| Crystal | Case | Theory | Remark | Segregation energy from its most stable site in bulk Rh (negative if bound) (most stable site) [eV] |
|---|---|---|---|---|
| fcc Rh Σ5 (210)[001] symmetric tilt grain boundary with Cl segregant | GB solute coverage = 1.24 atoms nm⁻² | RPBE | the same calculation in r2SCAN missed its lab check | -1.45 |